{"compound": "gaseous Au(PMe3)⁺", "system": "singlet, cation of: (trimethylphosphine)gold", "method": "ωB97X-D3(BJ)", "zero-point vibrational energy (ZPVE) [eV]": 3.155}
{"compound": "gaseous GaBr3(PMe3)⁻", "system": "doublet, anion of: tribromo(trimethylphosphine)gallium", "method": "ωB97X-D3(BJ)", "zero-point vibrational energy (ZPVE) [eV]": 3.196}
{"compound": "gaseous HfCl4(NMe3)⁺", "system": "doublet, in loosely held pieces, cation of: tetrachloro(trimethylamine)hafnium", "method": "ωB97X-D3(BJ)", "zero-point vibrational energy (ZPVE) [eV]": 3.411}
{"compound": "gaseous PbF3⁻", "system": "singlet, anion of: lead trifluoride", "method": "ωB97X-D3(BJ)", "zero-point vibrational energy (ZPVE) [eV]": 0.109}
{"compound": "gaseous SiCl2(OSiMe3)⁻", "system": "singlet, anion of: dichloro(trimethylsiloxo)silicon", "method": "ωB97X-D3(BJ)", "zero-point vibrational energy (ZPVE) [eV]": 3.240}
{"compound": "gaseous PF3⁺", "system": "doublet, cation of: phosphorus trifluoride", "method": "ωB97X-D3(BJ)", "zero-point vibrational energy (ZPVE) [eV]": 0.266}
{"compound": "gaseous Y(EtCp)2⁺", "system": "singlet, rearranged, cation of: bis(ethylcyclopentadienyl)yttrium", "method": "ωB97X-D3(BJ)", "zero-point vibrational energy (ZPVE) [eV]": 7.719}
{"compound": "gaseous CrOCl⁻", "system": "quintet, anion of: chlorooxochromium", "method": "ωB97X-D3(BJ)", "zero-point vibrational energy (ZPVE) [eV]": 0.082}
{"compound": "gaseous Ni(CO)2(PF3)⁻", "system": "doublet, anion of: dicarbonyl(trifluorophosphine)nickel", "method": "ωB97X-D3(BJ)", "zero-point vibrational energy (ZPVE) [eV]": 0.696}
{"compound": "gaseous AlHEt2", "system": "name: diethylhydridoaluminium", "method": "ωB97X-D3(BJ)", "zero-point vibrational energy (ZPVE) [eV]": 3.704}
{"compound": "gaseous SnF(NH2)", "system": "name: amidofluorotin", "method": "ωB97X-D3(BJ)", "zero-point vibrational energy (ZPVE) [eV]": 0.726, "harmonic frequency of the softest vibrational mode [cm⁻¹]": 197, "highest vibrational frequency in the harmonic approximation [cm⁻¹]": 3700}
{"compound": "gaseous GeF2(OH)⁻", "system": "singlet, anion of: difluoro(hydroxo)germanium", "method": "ωB97X-D3(BJ)", "zero-point vibrational energy (ZPVE) [eV]": 0.456, "harmonic frequency of the softest vibrational mode [cm⁻¹]": 142, "highest vibrational frequency in the harmonic approximation [cm⁻¹]": 3855}
{"compound": "gaseous Ta(NtBu)(NMe2)2", "system": "name: (tert-butylimido)bis(dimethylamido)tantalum", "method": "ωB97X-D3(BJ)", "zero-point vibrational energy (ZPVE) [eV]": 7.922}
{"compound": "gaseous S(O)H⁺", "system": "singlet, cation of: hydridooxosulfur", "method": "ωB97X-D3(BJ)", "zero-point vibrational energy (ZPVE) [eV]": 0.305}
{"compound": "gaseous WF3", "system": "name: tungsten trifluoride", "method": "ωB97X-D3(BJ)", "remark": "a ground state's spin is unsure", "zero-point vibrational energy (ZPVE) [eV]": 0.155}
{"compound": "gaseous Mg(OAc)⁺", "system": "singlet, cation of: (acetato)magnesium", "method": "ωB97X-D3(BJ)", "zero-point vibrational energy (ZPVE) [eV]": 1.422, "harmonic frequency of the softest vibrational mode [cm⁻¹]": 64, "highest vibrational frequency in the harmonic approximation [cm⁻¹]": 3212}